C₂F₃N in Cmc2₁, external pressure of 3 GPa | r²SCAN+D3(BJ) (remark: doubtful) | reciprocal of the direction-averaged inverse hole effective mass: 6.407 m₀
MnPt₂Ni₃ in Pmmm, external pressure of 12 GPa | PBEsol | maximum distance from Ni to its first-shell neighbors: 2.700 Å | ΔV/V_0: -5.051 %
BiOI, sheet | HSE06@PBE | ionization potential: 6.84 eV
CaGaAsO in P6₃mc, sheared by +1.5% between the [0001] and [11̄00] axes | r²SCAN (remark: doubtful) | average electron effective mass: 0.29 m₀